First-principles data

LaMnSbO in P4/nmm / r²SCAN+rVV10 / net spin moment 0.00 μB per atom
Mn4Co3Ni2Al6 in I4/mmm / r2SCAN / net spin moment 0.03 μB per atom
LaMnFeO₆ in P312, No. 149 / r2SCAN / net spin moment 0.00 μB per atom
TiOsP in P-62m / r2SCAN / net spin moment 0.00 μB per atom